DFT results

Cl-for-Si substitution at the (113) twin boundary of C54-TiSi2, coverage of 1.4 solute atoms per nm², with c the longest axis and a the shortest by RPBE (remark: not checked against measurements) => segregation energy relative to the equivalent site in bulk TiSi2 (negative if bound), most stable site -0.90 eV